DFT results

According to r2SCAN, monoclinic NaCa2PuO6 (P21/c, no. 14) has a μ_0M_s of 0.086 T.
At the r2SCAN level, monoclinic NiPd8Pt2 (C2/m, no. 12) shows a μ_0M_s of 0.31 T and a spin polarization ratio at the Fermi level of -47 %.
According to r²SCAN+rVV10, cubic NpTe (Pm-3m, no. 221) has a μ_0M_s of 1.03 T and a spin polarization ratio at the Fermi level of 52 %.
According to r²SCAN+rVV10, EuAtBr (Pnma) has a μ_0M_s of 0.81 T.
According to r2SCAN, orthorhombic KYbMo2O8 (Pbcn, no. 60) has a μ_0M_s of 0.064 T.
According to r2SCAN, orthorhombic Eu5V3O7S6 (Pmmn, no. 59) has a μ_0M_s of 1.20 T and a spin polarization ratio at the Fermi level of 100 %.
At the r2SCAN level, tetragonal La2AgZn (P4/mmm, no. 123) shows a μ_0M_s of 0.035 T and a spin polarization ratio at the Fermi level of -2 %.
According to r²SCAN+U, monoclinic KCr2O4 (P2/m, no. 10) has a μ_0M_s of 0.63 T and a spin polarization ratio at the Fermi level of 100 %.